First-principles data

host Ga-O bond close to the interface of an amorphous Al2O3 film on amorphous In3GaZn2O8, 0.4 Å into the amorphous Al2O3 from interface 1, total charge 0, reaction: Ga-O + NH3 → Ga-NH2 + H-O by HISS (remark: one path at one site in one model; a doubtful saddle; no saddle lies above both ends; not checked against measurements) → saddle-point energy relative to the neutral site and NH3 at infinite separation 1.83 eV
a regular Ge-Ge bond near the interface of GeO2 on Ge(001), 1.1 Å into the Ge from interface 1, total charge 0, reaction: among the atoms of Ge-Ge + NH3, a step that breaks Ge-Ge, Ge-Ge, Ge-N and N-H and forms Ge-H, Ge-N and Ge-H by DFT (r2SCAN) (remark: one path at one site in one model; a more direct path may be much lower; not checked against measurements) → saddle-point energy relative to the neutral site and NH3 at infinite separation 2.93 eV
near-interfacial V_O in model 2 of an amorphous SiO2/InGaZnO4 bilayer, both layers amorphous, 1.8 Å into the amorphous SiO2 from interface 1, total charge 0, reaction: Si-Si + NH3 → Si-NH2 + H-Si by hybrid DFT (HSE06) (remark: one path at one site in one model; may include a change elsewhere in the stack; more than one step, with one saddle converged; not checked against measurements) → saddle-point energy relative to the neutral site and NH3 at infinite separation 0.66 eV
host Ga-O bond close to the interface of an amorphous HfO2 film on amorphous InGa3Zn2O8, 2.2 Å into the amorphous InGa3Zn2O8 from interface 1, total charge 0, reaction: Ga-O + NH3 → Ga-NH2 + H-O by RPBE (remark: one path at one site in one model; more than one step, with one saddle converged; no saddle lies above both ends; not checked against measurements) → saddle-point energy relative to the neutral site and NH3 at infinite separation 2.53 eV
oxygen vacancy near the Si4O5N2/Si(001) interface, 0.3 Å into the amorphous Si4O5N2 from interface 1, total charge 0, reaction: Si-Si + NH3 → Si-NH2 + H-Si by HISS (remark: one path at one site in one model; an end point may not be fully relaxed; more than one step, with one saddle converged; not checked against measurements) → saddle-point energy relative to the neutral site and NH3 at infinite separation 2.18 eV